DFT results

Q: What does r2SCAN+U give for O$_4$V$_2$Zn [Cm, #8]?
A: The C$_{44}$ is 53.3 GPa, the C$_{55}$ is 56.6 GPa, the C$_{66}$ is 63.9 GPa, the C$_{15}$ is -16.6 GPa, the C$_{25}$ is 20.6 GPa and the C$_{35}$ is -1.8 GPa.